First-principles data

InGaZnO₄ (amorphous, quench rate = 270 K/ps), O atom (bonded to 2 In, 1 Ga and 1 Zn; 3.20 Å from the defect) at interstitial H (charge -1; as a hydroxyl; nearest metals Zn at 2.6 Å, Zn at 2.7 Å, Zn at 2.8 Å, In at 2.9 Å and In at 3.3 Å) | r2SCAN (remark: such values missed their lab check; a learned potential made the glass; metals trap two of the electrons, and in HSE06 such forms are almost never as stable as charge +1; includes a lasting rearrangement of the glass; the sign means little, as η is near 1) | ¹⁷O C_Q -1.15 MHz | η (EFG) 0.94